## LaPdTl [P-62m, No. 189]
DFT-r2SCAN results
bulk modulus B: 79 GPa

## Ba5In2Sb6 [Pbam]
r²SCAN+rVV10 results
bulk modulus B: 34 GPa

## Ti₂ON [P4/mmm, No. 123]
DFT-r2SCAN results
bulk modulus B: 255 GPa

## HgInAlS₄ [I-4, No. 82]
r²SCAN+rVV10 results
bulk modulus B: 40 GPa

## Cr₂Rh₃ [Cmcm, No. 63]
r²SCAN+rVV10 results
bulk modulus B: 205 GPa

## BiGaSe [Pnma, No. 62]
r²SCAN+rVV10 results
bulk modulus B: 34 GPa

## La₂C₂Te [C2/c, No. 15]
r²SCAN+rVV10 results
bulk modulus B: 69 GPa

## MAX-phase Zr₂GaC
DFT (LDA) results
bulk modulus B: 145 GPa

## Zr₃Zn₂O [P4₁32, No. 213]
DFT-r2SCAN results
bulk modulus B: 134 GPa

## C₄P₂F₁₂ [P-1, No. 2]
r²SCAN+rVV10 results
bulk modulus B: 12 GPa

## CaPt₃Al₂ [P6/mmm, No. 191]
DFT-r2SCAN results
bulk modulus B: 147 GPa

## Rb₄SiTe₄ [P4₂/nmc, No. 137]
r²SCAN+rVV10 results
bulk modulus B: 16 GPa